Simulation summary

crystal & space group & system & theory & work function [eV] \\
\hline
Ca3N2 & R-3c & (0001) surface & r2SCAN & 2.56 \\
tetragonal AlInMn$_{2}$Ti$_{4}$ & P-4m2 & (112) face & r2SCAN & 4.35 \\